Compound; Space group; Case; Method; Remark; Result
HfO₆SnZr; P3m1; -; DFT (PBE); -; ΔEf -2.7 eV atom⁻¹
SSeW; -; nanosheet; HSE06 hybrid DFT; doubtful: the step to a band edge, which was taken from another method's bands, may not hold here; electron affinity χ 3.0 eV